Computed values

Cs2RuF6 (Fm-3m)
functional: AM05
net magnetic moment: 0.22 μB/atom

Ba2PdNiSb2 (#187), +2.4% biaxial strain in the (0001) plane
functional: DFT (LDA)
net magnetic moment: 0.06 μB/atom

ordered Ca2IrCoAl0.5Ga0.5 (#5)
functional: hybrid DFT (HSE06)
net magnetic moment: 0.33 μB/atom

FePt3Cd2 (#123), on the lattice of FePt3Zn2
functional: DFT (r2SCAN)
net magnetic moment: 0.61 μB/atom

Nb2MoIrO8 (Imm2)
functional: MS1
net magnetic moment: 0.08 μB/atom

MnFeCoNi (R3m), +4.5% biaxial strain in the (0001) plane
functional: DFT (r2SCAN)
net magnetic moment: 2.18 μB/atom
expt.: unstrained MnFeCoNi (fcc, Fm-3m): saturation moment per atom = 0.19 μB (as-cast, not at 0 K)

CsCl-type PuS
functional: DFT (LDA)
net magnetic moment: 2.83 μB/atom

TiCo7 (#225)
functional: DFT-PBEsol
net magnetic moment: 1.03 μB/atom

NiO (R-3m), +1.5% uniaxial strain along [1-100]
functional: DFT-PBEsol
net magnetic moment: 0.00 μB/atom

Ba3SrFe2S9 (P3m1)
functional: r2SCAN+SOC
remark: not the ground state
net magnetic moment: 0.01 μB/atom

Na2MnF6 (#162), spins alternating (10-10) planes
functional: r2SCAN+rVV10
net magnetic moment: 0.00 μB/atom

Co4CuPt3 (#8)
functional: DFT (r2SCAN)
net magnetic moment: 1.13 μB/atom